Computed values

1. tetragonal BaMnIrAs₂ in I4̄m2: r2SCAN meta-GGA bulk modulus K 73 GPa
2. Ti2TaW2Mo4 in C2/m: r2SCAN meta-GGA bulk modulus K 227 GPa
3. Rh4Ga3Ge in P4/mmm: r2SCAN meta-GGA bulk modulus K 203 GPa
4. tetragonal ScGeMoO₆ in P4₂nm: r²SCAN+U bulk modulus K 233 GPa
5. Mg2CoIr5B2 in P4/mbm: r2SCAN meta-GGA bulk modulus K 237 GPa
6. tetragonal Sc₂VRh₅B₂ in P4/mbm: r2SCAN meta-GGA bulk modulus K 212 GPa
7. triclinic BaAl₂(P₂O₇)₂ in P1̄: r2SCAN meta-GGA bulk modulus K 70 GPa
8. triclinic CaCoP₂O₇ in P1̄: r²SCAN+U bulk modulus K 78 GPa